DFT results

| formula | symmetry | system | experimental value | method | computed energy gap [eV] |
|---|---|---|---|---|---|
| Ag4Cd2InPd | R-3m | - | - | BLYP | 0.00 |
| BiF6KNa2 | Fm-3m | - | - | PBEsol | 3.29 |
| AuH2KO2 | Pm | on the lattice of KAgH2O2 | - | HSE06 | 1.38 |
| LiCa2BiO4 | P4/mmm | on the lattice of LiCa2InO4 | - | PBE+rVV10L | 0.00 |
| α-cristobalite silica | - | - | SiO2 (phase not stated): band gap 9.0 eV (indirect) | PBEsol | 5.55 |
| HfO8Si2Sn | Cm | - | - | HSE06 | 4.88 |
| CdPbSSe | R3m | - | - | PBE0 | 1.77 |
| cubic BaTiO3 | Pm-3m | - | band gap 3.41 eV (thermal gap from high-temperature equilibrium conductivity (above 600 C), conductivity minimum vs PO2) | GW (G0W0 from PBE) | 3.11 |